DFT results

Within RPBE//rev-vdW-DF2, adsorbed Ni(PF$_3$)$_4$ on Ni–Si-terminated NiSi(010) (lattice constants ordered b < a < c) (remark: the same calculation in rev-vdW-DF2 missed its lab check; the surface itself rearranges) is found to have an adsorption energy E$_{ads}$ (negative = bound) of -0.09 eV and a reaction energy to form it from solid nickel and gaseous HF, PH$_3$ and H$_2$ of -5.61 eV.
A surface Ru atom (bonded to 6 Al and 4 Ru, and to Cl and Al of the adsorbate; 0.1 Å above the adsorbate-free surface's top heavy atom; one of 2 alike) beside intact adsorbed AlMeCl2 on bare RuAl(110) (coverage 1.00 per nm²) was studied in r2SCAN ΔSCF on r2SCAN+rVV10 geometries (remark: its lab check passed, but had no case like this; its calibration, in a metal, may not carry over; at best metastable, as a reacted form is lower), where its ruthenium 3d5/2 electron binding energy below the Fermi level after calibration against a single experimental peak equals 278.81 eV.
Within transition-state theory on r2SCAN+rVV10, the reaction MeSH → SMe* + H* (by S-H scission; MeSH = methanethiol) on a-HfO$_2$ slab with 6.7 surface OH per nm² (1.19 nm² cell, gas at 10 Pa) (remark: this method missed its lab check on sticking probabilities; one patch of a glass that a learned potential made; other bonds change too; the product can fall back, so it assumes a further step that takes 1 s; with estimated vibrations) is found to have a log10(net TOF / s⁻¹) at 150 °C, without competing reactions of -3.9, a log10(net TOF / s⁻¹) at 250 °C, without competing reactions of -5.5, a log10(net TOF / s⁻¹) at 350 °C, without competing reactions of -6.6 and a log10(net TOF / s⁻¹) at 450 °C, without competing reactions of -7.3.
One impact of a neutral 6.8 eV Xe atom on clean Pt(111) (incident at 30° from the normal, on a line that passes 0.39 Å from Pt at the top and 0.99 Å from Pt 2.3 Å below the top, slab at 0 K) was studied in r2SCAN molecular dynamics (remark: not checked against measurements; one trajectory, not a mean), where its number of substrate bonds left broken equals 0.00.